Calculated properties

| compound | symmetry | functional | remark | E_f [eV atom⁻¹] |
|---|---|---|---|---|
| Al4CuIr | #97 | r²SCAN | doubtful: it includes the strain energy of another functional's geometry | -0.43 |